Computed values

tetragonal zirconium(IV) oxide; AM05 (remark: doubtful: it includes the strain energy of another functional's geometry); energy relative to the fluorite structure -23.03 meV/atom
rutile hafnium(IV) oxide (P4₂/mnm, No. 136); DFT-PBEsol (remark: doubtful: it includes the strain energy of another functional's geometry); energy relative to the fluorite structure -0.51 meV/atom
SrF₂ (strontium difluoride) (P4₂/mnm, No. 136); DFT-PBEsol (remark: doubtful: it includes the strain energy of another functional's geometry); energy relative to the fluorite structure 108.6 meV/atom